DFT results

1. TaNbC₂ in No. 187, ordered, space group P-6m2, 100% unlike pairs: MACE-MPA-0 (machine-learned potential) energy relative to the P-6m2 order with 33% unlike pairs 6.768 meV/atom
2. In₂SeS in No. 164, ordered, space group P3m1, 0% unlike pairs: r2SCAN+D3(BJ)-ATM energy relative to the P-6m2 order with 33% unlike pairs -0.591 meV/atom
3. Ga₂SeS in No. 187, ordered, space group P-6m2, 0% unlike pairs: PBE+D3(BJ) energy relative to the P-6m2 order with 33% unlike pairs -0.498 meV/atom